Computed values

[rVV10] WNbS2Te2 (P3m1, trigonal), uniaxially strained by -3% along [11-20]: mean strain normal to the load axis = 0.652 %